Q: What does LAK on r2SCAN geometries give for an O atom (bonded to 2 Ga and 1 Zn; 3.83 Å from the defect) at an O vacancy (charge 0; the missing O was bonded to 2 Ga and 2 Zn; nearest metals Ga at 1.2 Å, Ga at 1.6 Å, Zn at 2.4 Å, Zn at 2.4 Å and Zn at 3.4 Å) in amorphous GaZnO_x (Ga/Zn = 1/1) (remark: such values missed their lab check; a learned potential made the glass)?
A: The C_Q (e²qQ/h) of ¹⁷O is 4.88 MHz.

Q: What does HSE06 on r2SCAN geometries give for an O atom (bonded to 3 In and 1 Zn; 3.72 Å from the defect) at an O vacancy (charge +2; the missing O was bonded to 3 In and 1 Zn; nearest metals Zn at 2.1 Å, In at 2.4 Å, In at 2.5 Å, In at 3.0 Å and Zn at 3.7 Å) in amorphous InZnO_x (In/Zn = 2/1) (remark: such values missed their lab check; a learned potential made the glass; includes a lasting rearrangement of the glass)?
A: The C_Q (e²qQ/h) of ¹⁷O is 4.78 MHz.

Q: What does r2SCAN+rVV10//rev-vdW-DF2 give for Mo(NH3)(CO)4* → Mo(CO)4* + NH3* on the Mo/N-terminated β-Mo2N(001) surface (remark: this method puts whole depositions too far uphill; a bond is so stretched that an adsorbate may be little more than its pieces; a ligand is bound by another atom than usual; the program warned about an electronic state)?
A: The reaction energy E_rxn, non-interacting separate adsorbates is 0.11 eV.

Q: What does HSE06 give for a niobium atom occupying a scandium lattice site in C-type scandium oxide (Wyckoff 8a site, 6-fold coordinated by O, mean neighbour distance 2.12 Å) (remark: less sure for a partly filled d or f shell; the host's gap may be too narrow)?
A: The (2+/+) CTL above the VBM is 3.57 eV, the (2+/+) CTL below the CBM is 2.14 eV, the (+/0) CTL above the VBM is 4.46 eV, the (+/0) CTL below the CBM is 1.25 eV, the (0/-) CTL above the VBM is 5.03 eV and the (0/-) CTL below the CBM is 0.68 eV.

Q: What does r2SCAN on HSE06 geometries give for a bismuth atom occupying a silicon lattice site in β-silicon nitride (charge 0, spin 1/2, about Cs symmetry, nucleus: Si with 4 N at 1.69 to 1.76 Å, 1.69 Å from the atom with the most spin, mean of 2 alike) (remark: this charge is never the stable one)?
A: The site spin magnetisation (Voronoi-cell integration) is 0.003 electrons.

Q: What does HSE06-D3(BJ)//r2SCAN+rVV10 give for the reaction Cu* + Cl* + Hdmae(g) → Cu(dmae)* + HCl(g) (dmae = 2-dimethylaminoethoxide) at a top Cu atom (originally bonded to 3 Cl) on (110) CuCl (in-plane supercell area: 1.60 nm2) (remark: not checked against measurements; the whole slab distorted, so it may not be the real surface)?
A: The energy of reaction for ligand uptake is 0.52 eV.

Q: What does vdW-DF2 give for acetylacetone (enol) adsorbed on bare tetragonal W2N(001), of the β-Mo2N type (coverage 0.68 per nm², intact) (remark: the same calculation in r2SCAN+rVV10 missed its lab check; the surface is metastable, as it has a lower form)?
A: The ΔE_ads (negative means binding) is -2.45 eV.

Task: estimate the DD-PBE0 on HSE06 geometries result for a defect pair of a tin atom occupying a gallium lattice site and interstitial hydrogen in gallium nitride (charge +1, spin 1/2, about Cs symmetry, nucleus: Sn with 3 N at 2.07 to 2.08 Å, part of the defect and with the most spin) (remark: this charge is never the stable one; the isotropic part lacks core polarization).
Answer: Fermi contact term of the ¹¹⁹Sn hyperfine interaction -10772 MHz and ¹¹⁹Sn dipolar hyperfine coupling T (A∥ = a_iso + 2T) -291 MHz